Simulation summary

InTa$_{3}$O$_{9}$ (space group P2$_{1}$/m); DFT-r2SCAN; bulk modulus K: 127 GPa
CaTiIr2Si (space group I-4m2); DFT-r2SCAN; bulk modulus K: 147 GPa
SrNi$_{2}$Rh$_{3}$ (space group P6/mmm); DFT-r2SCAN; bulk modulus K: 150 GPa
CsBS$_{3}$O$_{11}$ (space group P2$_{1}$/c); DFT-r2SCAN; bulk modulus K: 13 GPa
BaSr$_{2}$As$_{4}$ (space group Fdd2); r²SCAN+rVV10; bulk modulus K: 40 GPa
ZnIn$_{4}$Ga (space group I422); DFT-r2SCAN; bulk modulus K: 48 GPa
BaYAg$_{2}$ (space group P4/mmm); DFT-r2SCAN; bulk modulus K: 42 GPa
BaFe(BO$_{3}$)$_{2}$ (space group P-1); r²SCAN+U; bulk modulus K: 96 GPa
La$_{2}$PdAu$_{3}$Ga$_{4}$ (space group P-4m2); DFT-r2SCAN; bulk modulus K: 103 GPa
Ti$_{3}$MoAl$_{2}$ (space group P-3m1); DFT-r2SCAN; bulk modulus K: 146 GPa
Ti$_{2}$Ta$_{2}$NbB$_{6}$ (space group Cmmm); DFT-r2SCAN; bulk modulus K: 271 GPa
Hg$_{2}$Br$_{3}$F (space group C2/m); r²SCAN+rVV10; bulk modulus K: 10 GPa
Sr$_{2}$IrInN (space group P4/mmm); DFT-r2SCAN; bulk modulus K: 68 GPa
Sr3BiAs (space group Pmmn); r²SCAN+rVV10; bulk modulus K: 35 GPa
CsNi(CN)$_{2}$Br (space group I4/mmm); DFT-r2SCAN; bulk modulus K: 34 GPa
Pu$_{2}$P$_{3}$N$_{7}$ (space group P2$_{1}$2$_{1}$2); DFT-r2SCAN; bulk modulus K: 187 GPa
Co3Ni2 (space group R-3m); DFT-r2SCAN; bulk modulus K: 218 GPa
KZr(HPO$_{4}$)(PO$_{4}$) (space group P2/c); DFT-r2SCAN; bulk modulus K: 49 GPa
ordered SrNi$_{2}$Sb$_{0.5}$As$_{1.5}$ (space group P-4m2); DFT-r2SCAN; bulk modulus K: 96 GPa
Se (space group C222$_{1}$); r²SCAN+rVV10; bulk modulus K: 14 GPa; vs experimental value: Se (phase not stated): bulk modulus = 9.1 GPa (298 K, isothermal)
Ca4AgAu3 (space group Pmm2); DFT-r2SCAN; bulk modulus K: 49 GPa
SrAgSi (space group I-4m2); DFT-r2SCAN; bulk modulus K: 54 GPa
Sr3In2Si4 (space group C2/m); DFT-r2SCAN; bulk modulus K: 49 GPa
LaBiRu$_{2}$O$_{7}$ (space group Imma); DFT-r2SCAN; bulk modulus K: 190 GPa
Y$_{2}$Ru$_{2}$B$_{2}$C (space group C2/m); DFT-r2SCAN; bulk modulus K: 139 GPa
MnRuAs4 (space group P2/m); DFT-r2SCAN; bulk modulus K: 99 GPa
BaNiGa (space group C2/m); r²SCAN+rVV10; bulk modulus K: 20 GPa
Sc$_{3}$Mg$_{3}$PdGe$_{2}$ (space group P-62m); DFT-r2SCAN; bulk modulus K: 83 GPa
BaTeO$_{4}$ (space group I4$_{1}$/a); DFT-r2SCAN; bulk modulus K: 63 GPa
MgTi2FeIr2Ga2 (space group P-4m2); DFT-r2SCAN; bulk modulus K: 170 GPa
MnAl (space group Pnma); DFT-r2SCAN; bulk modulus K: 101 GPa
Y2Pt3AgSn4 (space group P-4m2); DFT-r2SCAN; bulk modulus K: 112 GPa